Formula & Symmetry & System & Theory & Remark & Result \\
\hline
Rb3NaAu2As2 & Pm & - & PBEsol+D3(BJ) & - & direction-averaged hole mass mh (harmonic mean) 1.258 m_e \\
Pb2ZrTiO6 (PZT 50/50) & P4/mmm & - & r2SCAN & - & direction-averaged hole mass mh (harmonic mean) 0.473 m_e; median optical transition energy E_med 6.102 eV \\
Pb4Se3Te & R3m & - & PBEsol & - & direction-averaged hole mass mh (harmonic mean) 0.476 m_e \\
Pb5HgS6 & C2/m & - & PBEsol & doubtful & direction-averaged hole mass mh (harmonic mean) 0.313 m_e \\
TlCsF2 & Amm2 & - & r2SCAN & doubtful & direction-averaged hole mass mh (harmonic mean) 0.891 m_e \\
Ir2SbAsS2 & P21 & strained +4.5% in shear between [100] and [010] & PBEsol & doubtful & direction-averaged hole mass mh (harmonic mean) 0.474 m_e \\
Ge2H2Cl4 & P21/c & - & PBEsol+D3(BJ) & doubtful & direction-averaged hole mass mh (harmonic mean) 2.563 m_e \\
Ag3Na3As2 & R-3m & - & PBEsol & doubtful: the gap is so narrow that the bands may be inverted & direction-averaged hole mass mh (harmonic mean) 0.244 m_e \\